DFT results

D019 MoCo3 (space group P63/mmc)
functional: DFT-PBEsol
net moment: 0.15 μB per atom

MnFeCl<sub>4</sub> (space group C2/m, no. 12)
functional: DFT (LDA)
net moment: 1.50 μB per atom

L12 PtNi<sub>3</sub> (space group Pm-3m, no. 221), (111) face, 8.3-Å-thick slab
functional: DFT (LDA)
net moment: 0.62 μB per atom

2H-VS2 (space group P63/mmc), sheet, 4 layers
functional: PBE+D3(BJ)
net moment: 0.28 μB per atom

Mn<sub>3</sub>Co<sub>2</sub>IrGe<sub>6</sub> (space group Cmmm, no. 65)
functional: WC
net moment: 0.43 μB per atom

Fe<sub>2</sub>Ni (space group P-3m1, no. 164), (0001) face, 7.2-Å-thick slab
functional: DFT-PBEsol
net moment: 2.10 μB per atom

Cr<sub>2</sub>SeTe (space group P4mm, no. 99), 2D sheet, 2-layer stack
functional: rev-vdW-DF2
remark: doubtful
net moment: 0.16 μB per atom

WFeGa<sub>2</sub>Ge<sub>2</sub> (space group P-4m2, no. 115)
functional: DFT-r2SCAN
net moment: 0.46 μB per atom

Ti<sub>3</sub>Cr<sub>2</sub>N<sub>5</sub> (space group C2/m, no. 12)
functional: TPSS
net moment: 0.37 μB per atom

PdPt<sub>2</sub>Co<sub>3</sub>O<sub>6</sub> (space group C2/m, no. 12), (010) face, 8.4-Å-thick slab
functional: DFT (LDA)
net moment: 0.14 μB per atom

Mn<sub>3</sub>Al (space group Fm-3m, no. 225), (110) face, 8.1-Å-thick slab
functional: DFT-PBE
remark: not the ground state; doubtful: the cells may be in different spin or electronic states, so their differences needn't come from the stated change
net moment: 0.87 μB per atom

Fe<sub>2</sub>CoPd (space group Pmma, no. 51)
functional: MS2
net moment: 2.00 μB per atom

HfFePb (space group P-62m, no. 189)
functional: MS2
net moment: 0.33 μB per atom

monoclinic tricobalt tetraselenide, (001) face, 5.3-Å-thick slab
functional: DFT-PBEsol
net moment: 0.11 μB per atom

VSn<sub>2</sub>S<sub>3</sub>Se<sub>3</sub> (space group Cm, no. 8), 2D sheet, 1 monolayer
functional: r²SCAN+rVV10
net moment: 0.11 μB per atom

CdMnSe2 (space group R3m), (11-20) surface, 6.4 Å film
functional: DFT-PBEsol
net moment: 1.25 μB per atom

TiRuO<sub>4</sub> (space group Cmmm, no. 65), (010) face, 13.3-Å-thick slab
functional: DFT (LDA)
net moment: 0.11 μB per atom

Mn<sub>3</sub>Sn (space group P6<sub>3</sub>/mmc, no. 194), (0001) face, 4.2-Å-thick slab
functional: DFT-PBEsol
net moment: 2.08 μB per atom

TiIrBr6 (space group C2/c)
functional: DFT-HSE06
net moment: 0.12 μB per atom

ferrous metasilicate (space group C2/c, no. 15), (001) face, 5.0-Å-thick slab
functional: r²SCAN+rVV10
net moment: 0.80 μB per atom

Ru2FeSi (space group Fm-3m), (110) surface, 6.3 Å film
functional: DFT-PBE
net moment: 0.88 μB per atom

NiSePS2 (space group C2)
functional: PBE+D3(BJ)
net moment: 0.35 μB per atom

Mn2Sb (space group P4/nmm), (100) surface, 7.7 Å film
functional: DFT-PBEsol
remark: not the ground state
net moment: 1.84 μB per atom

orthorhombic calcium manganite, (100) face, 5.3-Å-thick slab
functional: DFT (LDA)
remark: not the ground state
net moment: 0.60 μB per atom

CoPtNi (space group P3m1), (11-20) surface, 6.6 Å film
functional: DFT-PBEsol
net moment: 1.01 μB per atom

Na<sub>2</sub>Li<sub>4</sub>MnCl<sub>8</sub> (space group I4/mmm, no. 139)
functional: RPBE
net moment: 0.33 μB per atom

Co2Cu3 (space group Immm), (001) surface, 18.9 Å film
functional: DFT-PBEsol
net moment: 0.62 μB per atom

CrFeTe<sub>2</sub> (space group P-3m1, no. 164), (11-20) face, 4.0-Å-thick slab
functional: DFT (LDA)
net moment: 1.22 μB per atom

MnSeO4 (space group Cmcm)
functional: LDA+U
net moment: 0.83 μB per atom

NiFe, (001)-oriented film, ~9 Å thick ({10-10} of the parent hexagonal lattice)
functional: LDA (VWN)
net moment: 1.64 μB per atom

B19 TiAu martensite
functional: DFT-PBE
net moment: 0.32 μB per atom

CdMnS2 (space group R3m), (11-20) surface, 4.1 Å film
functional: DFT-HSE06
remark: not the ground state
net moment: 1.25 μB per atom